With DFT-r2SCAN, we obtain for the monoclinic SnGe4C(010) surface (space group Cm) (7.6 Å thick film) a surface energy of 0.83 J/m².

With DFT-PBEsol, we obtain for the orthorhombic CuSbSe(100) surface (space group Pmn21) (7.7 Å thick film) a density of states within about 0.2 eV of the Fermi level of 0.326 states/eV per atom.

Calculations on the (100) surface of Tc2P3 (space group C2/m) (15.3 Å film) with DFT-r2SCAN yield a density of states within about 0.2 eV of the Fermi level of 0.398 states/eV per atom.

Calculations on Br substituting for O in Ti3SiO (space group Cmcm) (1 in 6) with DFT-HSE06 yield a density of states within about 0.4 eV of the Fermi level of 0.330 states/eV per atom.